Simulation summary

We ran TASK on S on Si's site with added H near the interface of pseudomorphic Si0.75Ge0.25 on Si(001) (3.4 Å from interface 1 on the Si side) (remark: one site in one model; shallow levels aren't counted) and found that its equilibrium charge state with EF = E_VBM of Si0.75Ge0.25 is 1 e and its most stable defect charge when the Fermi energy is at the bottom of the Si0.75Ge0.25 conduction band is 0.00 e.
When As on Si's site near the interface of SiO2 on Si0.75Ge0.25(001) strained to Si (d = 1.2 Å from interface 1 into a-SiO2, local coordination 4 × O) is calculated with r²SCAN (remark: one site in one model; shallow levels aren't counted; includes a wider rearrangement of the stack; the defect moves or rebonds away from this site), the equilibrium charge state with EF = E_VBM of Si0.75Ge0.25 is 1 e and the most stable defect charge when the Fermi energy is at the bottom of the Si0.75Ge0.25 conduction band is -1 e.